DFT results

chlorine-terminated silicon (111) surface with one Cl on each topmost atom, recoil ejection of Si from the surface, Si launched straight out along the surface normal, 4×Si-Si bonds, 2.83 Å under the highest atom, A = 1.15 nm², T = 0 K | RPBE on r²SCAN geometries (remark: the same calculation in r2SCAN missed its lab check on differences between elements' cohesive energies) | single-point removal energy of neutral Si with no geometry optimization: 8.02 eV
initially clean Cu(111) surface with I at a coverage of 6.1 × 10¹⁴ cm⁻², recoil ejection of CuI from the surface, kick along the outward normal to the group CuI as a whole with ligands that it shared with its neighbours, which has 9 Cu-Cu and 2 I-Cu bonds to the surface and whose Cu lies 2.22 Å below the highest atom, 0.66 nm² cell at 0 K | RPBE on r²SCAN geometries (remark: the same calculation in r2SCAN missed its lab check on differences between elements' cohesive energies) | frozen-fragment dissociation energy for loss of neutral CuI: 2.88 eV
bare a-HfO2 modified by 2:1 F-for-O replacement (0.8/nm²), recoil ejection of HfF from the surface, HfF kicked as a unit along the outward surface normal, shared ligands included, bound by 5 Hf-O and 1 F-Hf bonds, Hf 1.08 Å below the topmost atom, 1.19 nm² supercell, T = 0 K | RPBE on r²SCAN geometries (remark: not checked against measurements; a learned potential made the glass) | frozen-fragment dissociation energy for loss of neutral HfF: 18.31 eV
initially bare Mo(100), then modified (added Cl: 2.5 per nm²), recoil ejection of Cl from the surface, kick along the outward normal to the Cl atom, which has 2 Cl-Mo bonds to the surface and is outermost, 0.79 nm² cell at 0 K | r²SCAN+rVV10 on r²SCAN geometries (remark: the same calculation in r2SCAN missed its lab check on differences between elements' cohesive energies) | single-point removal energy of neutral Cl with no geometry optimization: 4.84 eV